1. Sn4SbAs2 [Fmm2, no. 42]: HSE12s density of states within about 0.4 eV of the Fermi energy 0.290 states/eV per atom
2. ZrCo2Al [P4/mmm, no. 123], P4/mmm order with 33% unlike pairs: r2SCAN density of states within about 0.4 eV of the Fermi energy 0.735 states/eV per atom, relative energy E_rel (reference: Fm-3m ordering) 226.6 meV atom⁻¹